First-principles data

[r²SCAN] PtTl2 [Fm-3m, cubic]: B_0 = 70 GPa
[r²SCAN] rhombohedral LaWN3: B_0 = 182 GPa